Within rev-vdW-DF2//r2SCAN+rVV10, the etch step (*O)3SiF + HF(g) + NH3(g) → (*O)2SiF2 + *OH + NH3(g) (HF breaking the Si-O back bond, with NH3 as the proton's relay) on amorphous SiO2 with 4.1 OH per nm² (at a site where one Si atom starts bonded to F at 1.59, O at 1.60, O at 1.63, O at 1.63 Å, 1.45 nm² cell) (remark: r2SCAN+rVV10 missed its lab check on barriers; a better way to the gas may need less; one patch of a glass that a learned potential made; one site of one small amorphous model; the reference surface relaxed to a lower form; the surface is metastable, as it has a lower form) is found to have an overall barrier (largest rise from any state to a later one, desorption included) of 0.78 eV.
The Y_Hf–V_O center in monoclinic hafnia (on the O site with 3 Hf neighbours at a mean 2.08 Å, net spin 0 μB at charge +1 and 1 μB at charge 0, in a metastable form at charge 0) was studied in HISS, where its mass-weighted displacement ΔQ between the charge states (+1/0) equals 3.44 amu^½ Å and its largest displacement of an atom between the charge states (+1/0) equals 0.28 Å.
Ti_Al in rhombohedral perovskite LAO (with the pure elements as reservoirs) was studied in r2SCAN with HSE06 band edges (remark: not checked against measurements), where its formation energy with Fermi level in mid gap equals -0.69 eV and its most stable charge with Fermi level in mid gap equals 1 e.
Within r2SCAN molecular dynamics, the recoil ejection of ZnF from the surface of (10-10) facet of wurtzite-structure ZnO, bare before replacement of O by 2 F at 4.5 nm⁻² (kick along the outward normal to the group ZnF as a whole with ligands that it shared with its neighbours, which has 1 Zn-O, 4 Zn-F and 1 F-Zn bonds to the surface and whose Zn lies 0.88 Å below the highest atom, 1.34 nm² cell at 0 K) (remark: not checked against measurements) is found to have an outward kinetic energy left to the ZnF2 once it has escaped (estimated after a recoil of 12 eV) of 4.99 eV.
Within HSE06 on r2SCAN geometries, an O atom (bonded to 3 In; 3.54 Å from the defect) at interstitial H (charge -1; as H on metal; nearest metals In at 2.0 Å, In at 2.1 Å, In at 2.1 Å, In at 2.4 Å and In at 4.0 Å) in indium gallium oxide (amorphous, 3 In per 1 Ga) (remark: such values missed their lab check; a learned potential made the glass; usually not the lowest form at this charge) is found to have a quadrupole coupling C_Q of ¹⁷O of 4.63 MHz.
The H_i–O_i center in monoclinic gallium(III) oxide (net spin 0 μB at charge +1 and 1 μB at charge 0) was studied in DFT-r2SCAN (remark: one charge is never the lowest (negative U)), where its mass-weighted displacement ΔQ between the charge states (+1/0) equals 5.33 amu^½ Å and its largest displacement of an atom between the charge states (+1/0) equals 0.73 Å.
Within transition-state theory on PBEsol with r2SCAN+rVV10's prefactor, a F monomer on bare GaAs(110) (remark: the same calculation in r2SCAN+rVV10 missed its lab check on barriers; the prefactor is assumed, and may be tenfold off) is found to have a rate per path of hopping in the easiest direction (25 °C) of 35 s⁻¹, a rate per path of hopping in the easiest direction (100 °C) of 6700 s⁻¹, a rate per path of hopping in the easiest direction (250 °C) of 2.7e+06 s⁻¹ and a rate per path of hopping in the easiest direction (400 °C) of 7.7e+07 s⁻¹.
A Zn atom (with a share of the trapped electrons; neighbours O at 1.93 and 2.05 Å; nearest metal Zn at 2.58 Å; 1.93 Å from the defect) at an O vacancy holding one H (charge -1; as H on metal; the missing O was bonded to 2 In and 2 Zn; nearest metals Zn at 1.9 Å, In at 1.9 Å, Zn at 2.1 Å, In at 2.4 Å and Zn at 2.7 Å) in indium zinc oxide (amorphous, 1 In per 3 Zn) was studied in DFT-r2SCAN (remark: a learned potential made the glass; it may ionize in a larger cell; metals trap two of the electrons, and in HSE06 such forms are almost never as stable as charge +1), where its gain of s electrons in the atom's sphere (relative to the same atom without the defect) equals 0.10.
Within rev-vdW-DF2, diffusion of the interstitial O in bulk NiAl (remark: the same calculation in r2SCAN missed its lab check) is found to have a migration barrier of 0.12 eV.
An O atom (of a hydroxyl; neighbours Zn at 2.03 Å (which has 4 O), Zn at 2.08 Å (4 O), Zn at 2.10 Å (4 O); H at 0.966 Å; 0.97 Å from the defect) at interstitial H (charge +1; as a hydroxyl; nearest metals Zn at 2.7 Å, Zn at 2.7 Å, Zn at 2.7 Å, Zn at 3.5 Å and In at 3.8 Å) in low-density a-InGaZnO4 model with ρ = 5.24 g·cm⁻³ (1 eV broadening, energy scale calibrated to ZnO's measured peak) was studied in LAK with a full core hole on r2SCAN geometries (remark: not checked against measurements; a learned potential made the glass), where its peak cross-section of the O K-edge absorption (1st of 3 peaks) equals 1.53 Mb, its peak cross-section of the O K-edge absorption (2nd of 3 peaks) equals 0.50 Mb and its peak cross-section of the O K-edge absorption (3rd of 3 peaks) equals 0.50 Mb.
Within DFT-HSE06, Bi_Se in tetragonal ordered Mg0.5Zn0.5Se in No. 115 (an ordered alloy) (remark: a further charge may be stable; not checked against measurements) is found to have a highest stable charge of 3 e and a lowest stable charge of -1 e.
Within r2SCAN+rVV10//rev-vdW-DF2, the reaction HfH(NH)Cl* → HfH(NH)* + Cl* on Hf/N-terminated HfN(100) (remark: the same calculation in rev-vdW-DF2 missed its lab check) is found to have an activation barrier from the adsorbed reactant of 0.99 eV.
Within HSE06 ΔSCF on r2SCAN geometries, an O atom (neighbours Ga at 1.92 Å (which has 4 O), In at 2.19 Å (6 O), In at 2.21 Å (5 O), In at 2.43 Å (6 O); 2.69 Å from the defect) at an O vacancy (charge +2; the missing O was bonded to 3 In and 1 Zn; nearest metals In at 2.2 Å, Zn at 2.4 Å, In at 2.4 Å, In at 2.5 Å and Zn at 2.8 Å) in non-crystalline In–Ga–Zn oxide with [In]:[Ga]:[Zn] = 2:1:3 (remark: not checked against measurements; a learned potential made the glass; without the cell's charged background, about 0.2 eV higher per unit of positive charge) is found to have a core-level O 1s binding-energy shift (relative to its element's mean in the defect-free film) of 0.74 eV.
An O atom (bonded to 3 Ga at 1.89 to 1.93 Å; 3.0 Å from the defect's centre; 1.4 Å into the β-Ga2O3 from the interface) at interstitial H (charge -1; 1.1 Å into the β-Ga2O3 from the interface) in a stack of a-SiO2/β-Ga2O3(-201) was studied in HSE06 ΔSCF (remark: atoms' shifts narrowly missed their lab check; one small model of the interface; includes a wider rearrangement of the stack; a lower structure may be missing), where its core-level O 1s binding-energy shift (relative to the mean line inside the β-Ga2O3 without the defect) equals -1.24 eV.
Within DFT-r2SCAN, the Au_Si–N_Si center in Si (silicon) (net spin 2 μB at charge 0 and 1 μB at charge -1) (remark: the spin is unsure; from an extrapolated curve; such barriers missed their lab check, and real ones can be far lower) is found to have a classical capture barrier from the configuration-coordinate curves (electron capture at charge 0) of 0.02 eV, a Marcus capture barrier (electron capture at charge 0) of 0.02 eV, a classical capture barrier from the configuration-coordinate curves (hole capture at charge -1) of 0.27 eV and a Marcus capture barrier (hole capture at charge -1) of 0.31 eV.
the third activated complex formed as the OH⁻ ion breaks the Si–N bond of Si(OH)3-NHSiH3 (a cluster mimicking silicon nitride) in aqueous solution (4 further explicit waters, etchant at 1 mol/L, associative path; at this point: Si-N breaks and H transfer) was studied in ωB97M-V/SMD//B3LYP-D4, where its Si-N Wiberg bond order (bond to the leaving group) equals 0.31, its intrinsic atomic orbital charge on the central Si equals 1.85 e and its intrinsic atomic orbital charge on the leaving N equals -0.94 e.
Within LAK on r2SCAN geometries, a Ga atom (bonded to 4 O; 3.89 Å from the defect) at interstitial H (charge -1; as H on metal; nearest metals Ga at 1.6 Å, Zn at 2.1 Å, Ga at 2.3 Å, Ga at 2.9 Å and Ga at 3.1 Å) in amorphous Ga-Zn oxide (Ga:Zn = 2:1) (remark: such values missed their lab check; a learned potential made the glass; usually not the lowest form at this charge; includes a lasting rearrangement of the glass) is found to have a quadrupole coupling C_Q of ⁷¹Ga of 9.3 MHz.
Within LAK on r2SCAN geometries, an O atom (of a hydroxyl; neighbours In at 2.10 Å (which has 5 O), In at 2.23 Å (5 O), In at 2.36 Å (6 O); H at 1.018 Å; 1.02 Å from the defect) at an O vacancy holding two H (charge +2; as one H on metal and a hydroxyl; the missing O was bonded to 2 In and 1 Zn; nearest metals Zn at 1.9 Å, In at 2.3 Å, In at 2.5 Å, Zn at 2.7 Å and In at 3.4 Å) in amorphous In-Zn oxide (In:Zn = 5:1) (remark: such values missed their lab check; a learned potential made the glass; the sign means little, as η is near 1) is found to have a quadrupole coupling C_Q of ¹⁷O of -3.80 MHz and a field-gradient asymmetry η of 0.80.
Within RPBE on rescaled r2SCAN geometries, Ar trapped at a vacancy of Ti in TiAl in P4/mmm (remark: not checked against measurements; run without spin, though r2SCAN would give the crystal moments) is found to have a log10 of the vacancies per host atom needed to trap half of the Ar (100 °C) of -57.0, a log10 of the vacancies per host atom needed to trap half of the Ar (400 °C) of -32.0 and a log10 of the vacancies per host atom needed to trap half of the Ar (800 °C) of -20.4.
Within harmonic transition-state theory on r2SCAN+rVV10//rev-vdW-DF2, the reaction Rh(EtCp)(CO)2* → Rh(cyclo[C(CHCH3)CHCHCHCH])(CO)2* + H* on Rh(111) precovered with 5.7 NH per nm² (1.57 nm² cell) (remark: the same calculation in rev-vdW-DF2 missed its lab check on clean surfaces' barriers; the slab's lower magnetic state isn't used; may be too fast, as any rise to the separated fragments isn't counted) is found to have a log10 of the forward rate constant in s⁻¹ (200 °C) of 6.6, a log10 of the forward rate constant in s⁻¹ (300 °C) of 7.6, a log10 of the forward rate constant in s⁻¹ (400 °C) of 8.4 and a log10 of the reaction probability per collision from the gas (300 °C, if the layer doesn't block it) of 0.0.
Within HSE06-D3(BJ) on r2SCAN+rVV10 geometries, one O2 molecule on free-standing monolayer 1H-MoS2 with one Mo vacancy (in its physisorption well) (remark: the molecule can also react with the sheet) is found to have a net spin moment of 2 μB and a calculated gap between the filled and empty levels at Γ (in a periodic sheet of 80 atoms) of 0.90 eV.
lanthanum in place of an copper atom in amorphous Cu50Zr50 (mean over sites) was studied in PBEsol on r2SCAN geometries (remark: not checked against measurements; a learned potential made the glass; only 1 site gave a value; sites were chosen for an easy hop of the host's atom), where its barrier to hop into a neighbouring Cu vacancy equals 0.12 eV.
SiH2I/Si-terminated NiSi2(111) with an Cl precoverage of 8.7 nm⁻² (1.15 nm² cell) was studied in rev-vdW-DF2 (remark: the surface itself rearranges; an adsorbed state may be short-lived), where its net Bader charge on the adsorbate equals 0.13 e, its work function change on adsorption equals -0.05 eV and its highest harmonic wavenumber of the adsorbate equals 2210 cm-1.
Within rev-vdW-DF2, Cu(CH3N(CH3)CH2C(CH3)O) adsorbed on Al/Cu-terminated η2-CuAl(001) (axes b < c < a) is found to have a Cu-N bond length within the adsorbate of 2.02 Å and a longest C-N bond length within the adsorbate of 1.50 Å.
Within r2SCAN+rVV10 on rev-vdW-DF2 geometries, an ordered monolayer of the sulfonic acid C12H26O3S (R-SO3H → RSO3* + H*, R = dodecyl, H* on a surface anion) on bare tetragonal SrTiO3(001), SrO-ended (remark: not checked against measurements; a small difference, which magnifies errors) is found to have a reaction energy per added molecule (on going from 2.20 to 3.30 per nm², negative if favourable) of -3.9 eV and a reaction energy per added molecule (on going from 3.30 to 4.95 per nm², negative if favourable) of -3.1 eV.
Within DFT-r2SCAN, an O atom (bonded to 1 In and 2 Zn; 3.95 Å from the defect) at an O vacancy (charge 0; the missing O was bonded to 2 In, 1 Ga and 1 Zn; nearest metals In at 1.8 Å, Zn at 1.9 Å, In at 2.3 Å, Zn at 3.2 Å and Ga at 3.2 Å) in amorphous In-Ga-Zn oxide (In:Ga:Zn = 1:3:2) (remark: not checked against measurements; a learned potential made the glass; includes a lasting rearrangement of the glass; with the core hole its sign may differ) is found to have an initial-state O 1s binding-energy shift (relative to its element's mean in the defect-free film) of -0.65 eV and an initial-state O 1s binding-energy shift (relative to the same atom without the defect) of 0.06 eV.
Within RPBE//rev-vdW-DF2, the reaction MoO2Cl2* → MoO2Cl* + Cl* on Si-terminated tetragonal MoSi2(112) precovered with 4.0 N(CH3)2 per nm² (1.24 nm² cell) (remark: the surface itself rearranges; it may split as it lands; the saddle has no imaginary mode on a rigid slab) is found to have an activation barrier from the adsorbed reactant of 0.18 eV.
O diffusion along the coincidence interface of Ir(111) with bcc Ta(110) (matched at 6:5 surface cells, rotated by 19.5°, Ta strained by 0.8% and -1.3%) was studied in DFT-r2SCAN (remark: this method missed its lab check; an idealized interface; metastable, as the host can rebuild around the defect; the defect probably lies lower away from the interface), where its segregation energy from its most stable site in bulk Ir (negative if bound) equals -2.97 eV.
Within DFT-r2SCAN, N_O in ordered Hf0.5Zr0.5O2 in No. 7 (on the O site with 1 Hf + 2 Zr neighbours at a mean 2.11 Å, net spin 0 μB at charge +3 and 1 μB at charge +2, in a metastable form at charge +2) (remark: it has rearranged away from the named sites; from an extrapolated curve; such values missed their lab check) is found to have a relaxation energy (charge +3, from the geometry of charge +2) of 1.81 eV.
the intermediate in the aqueous oxidation of the Si-C bond of Si(OH)2F-CH2SiH3 (a cluster model of SiC or SiCO) by H2O2 (3 further explicit waters, etchant at 1 mol/L, multistep oxidation; at this point: adduct) was studied in ωB97M-V/SMD//B3LYP-D4, where its Si-C Wiberg bond order (bond to the leaving group) equals 0.75, its intrinsic atomic orbital charge on the central Si equals 1.82 e and its intrinsic atomic orbital charge on the leaving C equals -1.12 e.
O interstitial in amorphous Ga-Zn-O (Ga:Zn = 1:1) (at a site where it rests at charge 0 as a peroxide ion, with O bonded to Ga at 1.93 Å, Zn at 2.02 Å, and O bonded to Zn at 1.96 Å, Zn at 1.96 Å) was studied in DFT-HSE06 (remark: a learned potential made the glass; not checked against measurements, and a related check on crystals missed; one site in one model; may include the glass's own relaxation), where its transition level above valence band (0/-2) equals 1.71 eV.
The reaction Ga(CH3)3(g) + H* → Ga(CH3)2* + CH4(g) (exchange with a surface group; the two bonds swap partners) at a surface Ge atom on hydrogen-terminated Ge(110) surface (1.36 nm² cell) was studied in rev-vdW-DF2//r2SCAN+rVV10 (remark: not checked against measurements), where its activation barrier (from the adsorbed state) equals 0.99 eV, its transition-state energy (relative to the separated reactants) equals 0.60 eV, its reverse barrier (from the adsorbed products) equals 1.80 eV and its overall barrier (largest rise from any state to a later one, desorption included) equals 0.99 eV.